Computed values

1. FeCrSi2(001) surface [P2_1, No. 4], 9.0 Å film: DFT-PBEsol work function 4.7 eV
2. Re3Ni, thin film exposing the (0001) face, about 9 Å thick, with Pt for the outermost Ni: revPBE work function 5.3 eV